crystal & case & functional & remark & result \\
\hline
gaseous SiH2BrI & name: bromoiodosilane & binary-encounter-Bethe (BEB) theory on Hartree-Fock orbitals with an ωB97M-V threshold & not checked against measurements & total electron impact ionisation cross-section at 70 eV 12.8 Å²; total electron impact ionisation cross-section at 100 eV 11.8 Å²; total electron impact ionisation cross-section at 200 eV 8.64 Å²; total electron impact ionisation cross-section at 500 eV 4.75 Å²; total electron impact ionisation cross-section at 1000 eV 2.80 Å² \\
SiHCl$_{3}$ on a Ge(100)-(2×1) slab whose dimer atoms each carry one Cl & adsorbed without dissociation, 0.78/nm² & r2SCAN+rVV10 & - & shortest non-bonded adsorbate Cl to surface Cl distance 3.70 Å; largest change in Si-Cl bond length on adsorption 0.003 Å; largest change in Si-H bond length on adsorption -0.003 Å \\
surface reaction AlH(CH$_{3}$)$_{2}$Cl(ads) + Ti(CH$_{3}$)Cl$_{2}$(ads) → Ti(CH$_{3}$)$_{2}$Cl$_{2}$(ads) + AlH(CH$_{3}$)Cl(ads) on Al-terminated Al$_{3}$Ti(110) & - & r2SCAN+rVV10//rev-vdW-DF2 & the same calculation in rev-vdW-DF2 missed its lab check; may include the slab's own magnetism & E$_{act}$ vs. separately adsorbed reactants 0.67 eV \\
melt-quenched amorphous InGaZnO$_{4}$ (quench rate 3 K/ps) & Zn atom (bonded to 5 O; 3.16 Å from the defect) at an O vacancy holding one H (charge +1; as H on metal; the missing O was bonded to 1 In, 1 Ga and 1 Zn; nearest metals In at 1.7 Å, Ga at 2.1 Å, Zn at 2.2 Å, Zn at 2.8 Å and Ga at 3.0 Å) & LAK on r2SCAN geometries & such values missed their lab check; a learned potential made the glass & zinc-67 quadrupolar coupling C_Q 22.3 MHz \\
F_O in amorphous In-Ga-Zn-O (In:Ga:Zn = 4:1:1) & oxygen site, original nearest neighbors: Zn 1.96 Å, In 2.09 Å, In 2.14 Å, In 2.20 Å & r²SCAN & a learned potential made the glass; not checked against measurements; one site in one model & ΔE$_{rxn}$ of O vacancy filling (½F$_{2}$ reference, charge 0 → +1, E$_{F}$ = E$_{C}$, negative when favored) -5.08 eV; ΔE$_{rxn}$ of O vacancy filling (½F$_{2}$ reference, charge +2 → +1, E$_{F}$ = E$_{C}$, negative when favored) -4.29 eV \\
the gas-phase ligand exchange Ni(CH2CHCH2)2 + BH3 → NiH(CH2CHCH2) + BH2CH2CHCH2 & - & collision-limit rate theory on ωB97M-V//ωB97X-D3(BJ) & not checked against measurements; no saddle was found, and the real rate may be far lower & log10 of an upper limit on the rate constant (cm³ molecule⁻¹ s⁻¹) at 100 °C in the high-pressure limit -22.5; log10 of an upper limit on the rate constant (cm³ molecule⁻¹ s⁻¹) at 200 °C in the high-pressure limit -19.1; log10 of an upper limit on the rate constant (cm³ molecule⁻¹ s⁻¹) at 300 °C in the high-pressure limit -16.9; log10 of an upper limit on the rate constant (cm³ molecule⁻¹ s⁻¹) at 400 °C in the high-pressure limit -15.4 \\
amorphous In-Zn oxide (In:Zn = 1:3) & H atom (neighbours Zn at 1.66 Å (which has 3 O), In at 1.94 Å (4 O); nearest O at 2.48 and 2.60 Å) at an O vacancy holding one H (charge -1; as H on metal; the missing O was bonded to 1 In and 3 Zn; nearest metals Zn at 1.9 Å, Zn at 2.0 Å, Zn at 2.1 Å, In at 2.1 Å and Zn at 3.0 Å) & r²SCAN & such values missed their lab check, which had only other elements; a learned potential made the glass; it may ionize in a larger cell; metals trap two of the electrons, and in HSE06 such forms are almost never as stable as charge +1 & ²H quadrupole coupling C_Q (eQV_zz/h) 0.059 MHz; η (EFG) 0.27 \\
(111)-oriented SrTiO$_{3}$/CaTiO$_{3}$ perovskite superlattice & alternating layers 2 and 2 cation planes thick, no external stress, P1 structure, pseudocubic setting with a ≤ b ≤ c & GGA-PBEsol & not checked against measurements; functionals disagree on whether it's polar; omits the quantum motion that keeps real SrTiO3 non-polar & mean Ti polar displacement ⟨u$_{a}$⟩ 0.013 Å; average polar shift of Ti in the b direction 0.031 Å; average polar shift of Ti in the c direction 0.035 Å \\